Simulation summary

HSE06 predicts that a (101)-oriented surface of SrNi$_{2}$Si$_{2}$ (I4/mmm) (3.7 Å film) (remark: doubtful) has a density of states within about 0.2 eV of the Fermi level of 0.473 states/eV per atom.

r2SCAN gives the (110) surface of ZrPtZn2 (F-43m) (4.5 Å film) a work function of 4.13 eV.

DD-RSH-CAM gives In substituting for Ga (site 1 of 5) in Ga5Al2N7 (R3m) (20% In) (remark: doubtful: the k-mesh, or the interpolation on it, may be too coarse) a calculated widest gap near the Fermi level of 3.558 eV and a calculated gap between filled and empty levels of 3.558 eV.

HSE06 predicts that a (100)-oriented surface of In$_{2}$PSb (C2) (17.5 Å film) has a calculated smallest direct gap of 1.168 eV.